Calculated properties

Crystal & Space group & System & Theory & Remark & Result \\
\hline
tetragonal NiAu & P4/nmm & at a pressure of 6 GPa & PBEsol+DMFT & - & largest lasting magnetic moment of any d shell in the paramagnetic regime 0.370 Bohr magnetons; maximum equal-time d-shell moment 1.024 Bohr magnetons; quasiparticle mass enhancement 2.509 \\
tetragonal SrNi$_2$Si$_2$N & I4/mmm & uniaxial strain ∥ [100]: +1% & PBEsol+DMFT & - & largest lasting magnetic moment of any d shell in the paramagnetic regime 0.043 Bohr magnetons; maximum equal-time d-shell moment 0.974 Bohr magnetons; quasiparticle mass enhancement 1.166 \\
rhombohedral chromium diboride (CrB$_2$) & R-3m & - & PBEsol+DMFT & - & largest lasting magnetic moment of any d shell in the paramagnetic regime 0.162 Bohr magnetons; maximum equal-time d-shell moment 1.859 Bohr magnetons; quasiparticle mass enhancement 1.208 \\
cubic CrIr$_3$ & Pm-3m & +0.75% isotropic strain within the (110) plane & PBEsol+DMFT & - & largest lasting magnetic moment of any d shell in the paramagnetic regime 1.117 Bohr magnetons; maximum equal-time d-shell moment 2.322 Bohr magnetons; quasiparticle mass enhancement 1.805 \\
Sr2CoO2Cl2 & I4/mmm & - & PBEsol+DMFT & - & largest lasting magnetic moment of any d shell in the paramagnetic regime 2.855 Bohr magnetons; maximum equal-time d-shell moment 2.885 Bohr magnetons \\
A15 Ti$_3$Ir & - & - & PBEsol+DMFT & - & largest lasting magnetic moment of any d shell in the paramagnetic regime 0.202 Bohr magnetons; maximum equal-time d-shell moment 1.634 Bohr magnetons; quasiparticle mass enhancement 1.197 \\
orthorhombic CoAu$_2$CuSn$_2$ & Immm & uniaxial strain ∥ [100]: +0.75% & PBEsol+DMFT & not the ground state & largest lasting magnetic moment of any d shell in the paramagnetic regime 0.604 Bohr magnetons; maximum equal-time d-shell moment 1.488 Bohr magnetons; quasiparticle mass enhancement 1.670 \\
L12 CrPd$_3$ & - & uniaxial strain ∥ [001]: -0.5% & PBEsol+DMFT & - & largest lasting magnetic moment of any d shell in the paramagnetic regime 4.282 Bohr magnetons; maximum equal-time d-shell moment 4.379 Bohr magnetons \\